{"formula": "argyrodite Ag8GeS6", "xc": "r2SCAN shifted to the HSE06 gap", "theoretical blueshift of the absorption onset from the bandgap [eV]": 0.15, "threshold energy for direct absorption of 10 per micrometer [eV]": 2.88, "direct absorption coefficient at 589 nm [per μm]": 4.6, "η_max of an ideal 0.5 μm thick solar cell (direct transitions only) [%]": 26.6}
{"formula": "indium iridium oxide In2IrO6", "sg": "P4_2/mnm", "xc": "r2SCAN shifted to the HSE06 gap", "theoretical blueshift of the absorption onset from the bandgap [eV]": 0.22, "threshold energy for direct absorption of 10 per micrometer [eV]": 1.46, "direct absorption coefficient at 589 nm [per μm]": 38, "η_max of an ideal 0.5 μm thick solar cell (direct transitions only) [%]": 27.0}
{"formula": "InGeSe", "sg": "R-3m", "xc": "r2SCAN+rVV10 shifted to the HSE06 gap", "theoretical blueshift of the absorption onset from the bandgap [eV]": 0.23, "threshold energy for direct absorption of 10 per micrometer [eV]": 2.38, "direct absorption coefficient at 589 nm [per μm]": 7.6, "η_max of an ideal 0.5 μm thick solar cell (direct transitions only) [%]": 20.8}
{"formula": "Nb2Ni3S8", "sg": "Pbam", "xc": "r2SCAN shifted to the HSE06 gap", "theoretical blueshift of the absorption onset from the bandgap [eV]": 0.23, "threshold energy for direct absorption of 10 per micrometer [eV]": 1.26, "direct absorption coefficient at 589 nm [per μm]": 29, "η_max of an ideal 0.5 μm thick solar cell (direct transitions only) [%]": 22.6}